the ZrPtSi$_2$ (010) surface [Pmc2$_1$, #26] (slab thickness = 6.9 Å) was studied in DFT (PBE), where its DOS within ~0.2 eV of E$_F$ equals 0.696 states/eV per atom.
Within PET-OMat-S (machine-learned potential), the Sr$_2$LaTaAs$_4$ (100) surface [C2/m, #12] (slab thickness = 7.1 Å) is found to have a specific surface energy of 0.95 J m⁻².
A neutral potassium self-interstitial ($\mathrm{K_{i}}$) in KCoO$_2$ [Cmme, #67] (32-atom cell, μ$_i$ = μ$_i$(pure element)) was studied in r2SCAN meta-GGA (remark: doubtful: it includes the strain energy of another functional's geometry), where its formation energy E$_f$ equals 2.47 eV.
CoNiSi$_2$ [Pmc2$_1$, #26] was studied in DFT (PBE), where its DOS within ~0.2 eV of E$_F$ equals 0.335 states/eV per atom.